Simulation summary

r2SCAN+D3(BJ) gives a B dopant on a C site in hexagonal Ti₃C₂As (P6₃/mmc) (1 in 16) an electronic DOS in a window of about ±0.4 eV centered on the Fermi energy of 0.416 states/eV per atom.

r²SCAN gives cubic La₃CSb (Pm3̄m) an electronic DOS in a window of about ±0.4 eV centered on the Fermi energy of 0.685 states/eV per atom, a Hill-averaged shear modulus G_H of 41.03 GPa, a Hill-averaged Young's modulus of 102.3 GPa, an elastic constant C11 of 138.1 GPa, an elastic constant C12 of 31.92 GPa and an elastic constant C44 of 34.50 GPa.

r²SCAN predicts that Ti6C3SO (C2) has an electronic DOS in a window of about ±0.4 eV centered on the Fermi energy of 0.430 states/eV per atom and a mixing energy relative to Ti₆C₃O₂ and Ti₆C₃S₂ in the C2/m structure of 59.91 meV per atom.

r2SCAN+rVV10 gives a Sb dopant on a Pd site (site 2 of 2) in D022 Pd₃In (16.7% Sb) an electronic DOS in a window of about ±0.4 eV centered on the Fermi energy of 0.364 states/eV per atom.

AM05 predicts that a Sn dopant on an Al site in orthorhombic NbCo₃Ni₃Al (Amm2) (1 in 4) has an electronic DOS in a window of about ±0.4 eV centered on the Fermi energy of 1.027 states/eV per atom, a spin polarization near the Fermi level of -36.74 %, a total spin magnetic moment of the cell of 10.5 Bohr magnetons and a maximum local spin moment of 0.971 Bohr magnetons.

PBEsol predicts that a Ge dopant on a Si site in cubic trimanganese silicide (Fm3̄m) (1 in 8) (remark: doubtful) has an electronic DOS in a window of about ±0.4 eV centered on the Fermi energy of 0.947 states/eV per atom, a spin polarization near the Fermi level of 66.26 %, a total spin magnetic moment of the cell of 8.555 Bohr magnetons and a maximum local spin moment of 2.277 Bohr magnetons.

r²SCAN gives Nb6Mo5Ti (Immm) an electronic DOS in a window of about ±0.4 eV centered on the Fermi energy of 0.865 states/eV per atom.

PBEsol predicts that a Zr dopant on a W site in δ-tungsten mononitride (1 in 18) has an electronic DOS in a window of about ±0.4 eV centered on the Fermi energy of 0.488 states/eV per atom.

r²SCAN predicts that TaCo3Al2 (P4/mmm) has an electronic DOS in a window of about ±0.4 eV centered on the Fermi energy of 0.499 states/eV per atom.

HSE06 gives hexagonal LaPdGa (P6̄m2) an electronic DOS in a window of about ±0.4 eV centered on the Fermi energy of 0.629 states/eV per atom, a Hill-averaged shear modulus G_H of 13.02 GPa, a Hill-averaged Young's modulus of 36.95 GPa, an elastic constant C11 of 114.2 GPa, an elastic constant C12 of 100.1 GPa and an elastic constant C13 of 57.00 GPa.

HSE06 predicts that TaMoS3Se (P3m1) has an electronic DOS in a window of about ±0.4 eV centered on the Fermi energy of 0.294 states/eV per atom.

HSE06 predicts that Ta3Pt (Pm-3n) has an electronic DOS in a window of about ±0.4 eV centered on the Fermi energy of 0.733 states/eV per atom.